{"formula": "Ir3Te5Se", "sg": "Cm", "xc": "PET-OMat-S (machine-learned potential)", "G_VRH [GPa]": 41.89, "Hill-averaged Young's modulus [GPa]": 108.0, "highest phonon frequency at q = 0 for the cell used in the calculation [cm^-1]": 214.0, "E_mix (ref. IrTe2 and IrSe2, both C2/m) [meV per atom]": -2.695, "Poisson's ratio (Hill)": 0.288, "speed of sound (longitudinal, polycrystalline) [km/s]": 3.755}